formula, space group, case, theory, Curie-Weiss temperature from HSE06 energy mapping [K], experiment
Mo₂O₇Si₂, C2/m, transition: Néel, HSE06 fit to orders, -157, -
VF2, Pmn21, transition: Néel, HSE06 fit to orders, -77, "VF2 (tetragonal, P42/mnm): Curie-Weiss temperature = -80 K"